Compound & Symmetry & Case & Functional & Remark & mh* (harmonic average over directions) [m0] \\
\hline
Zr2TiSnO8 & I-4m2 & - & DFT-PBE & doubtful & 3.029 \\
Hg3B2O6 & R-3c & 2D sheet, 1L nanosheet & DFT (LDA) & doubtful & 7.180 \\